DFT results

With DFT (PBEsol), we obtain for Y3Si6N11 (space group P4bm) a lattice parameter a of 9.888 Å, a cell parameter along the c axis of 4.847 Å, a ρ of 4.130 g/cm3 and a mean distance to the closest neighbouring atom of 1.812 Å.